Formula  Symmetry  Case  Method  Remark  Mean electron mass [m_e]
ordered NaPbCl1.5I1.5  P-4m2  P = 1 GPa  DFT-LDA  -  0.34
ordered In0.5Al0.5GaO3  R3  -  GLLB-SC  -  0.29
In6TeSe2S3  Cm  -1.2% uniaxial deformation along [100]  PBE+D3(BJ)  -  0.10
Ca2GaSbO6  P4/mmm  -  DFT (PBE)  -  0.22
YGe2SbTe5  P3m1  -  DFT-LDA  -  0.34
scheelite SrWO4  I4_1/a  -  r2SCAN meta-GGA  -  3.01
GeSi9  R3m  +1% uniaxial strain along [1-100]  DFT (PBE)  doubtful: the k-points may have missed a band edge, or a crossing of bands  0.28
SnSi2O6  C222  -  SCAN  -  0.62